When ordered Hf0.5Zr0.5SiO4 (Cm) (in the unit cell of HfZrTi2O8) is calculated with PBEsol, the me* is 1.99 m_0.

When Mn5Pd (P-3m1) is calculated with r2SCAN (remark: doubtful), the DOS near EF (about ±0.2 eV) is 1.282 states/eV per atom.

We ran r2SCAN on In4Al3Sb2As5 (R3m) (-2.4% biaxial strain in the (10-10) plane, other dimensions held) and found that its strain energy is 14.85 meV/atom and its mean in-plane stress (negative in compression) is -3.752 GPa.

When C16H10ZnN4S4 (C2) (-1% (010) biaxial strain) is calculated with r2SCAN+D3(BJ), the calculated lowest direct bandgap is 2.980 eV.